Compound; System; Theory; Remark; Ω_cell × rms hole–dopant matrix element Mkk′ for k and k′ 0.57 Å⁻¹ apart at 0.52 eV from the band edge [eV Å³]
Nb-doped 2H-WS2 (P63/mmc) with 3.12% of W sites substituted (5.7×10²⁰ cm⁻³); ordered uncharged dopants in a bulk layered crystal, r2SCAN+rVV10-optimized lattice of the undoped material, spin-orbit effects ignored; HSE06 on r2SCAN+rVV10 geometries; not checked against measurements; 110